Calculated properties

We ran HSE06 on Ag-site Cr in delafossite silver indium oxide (space group R-3m, rhombohedral) (7.69% Cr-doped) and found that its theoretical gap between filled and empty levels is 0.116 eV and its net spin moment of the cell is 5 μB.